Calculated properties

At the SCAN+rVV10 level, Ga<sub>2</sub>RbKTe<sub>4</sub> (I422, tetragonal) shows a heat of formation of -0.76 eV/atom.
At the mBEEF level, Pt<sub>2</sub>TaS<sub>3</sub>Te<sub>2</sub>Se (Cm, monoclinic) (remark: doubtful: it includes the strain energy of another functional's geometry) shows a heat of formation of -0.46 eV/atom.
At the TM level, Co<sub>2</sub>Al<sub>3</sub> (P-3m1, trigonal) shows a heat of formation of -0.38 eV/atom.
According to SCAN, Al<sub>2</sub>MgSrGe<sub>2</sub> (P-3m1, trigonal) has a heat of formation of -0.32 eV/atom.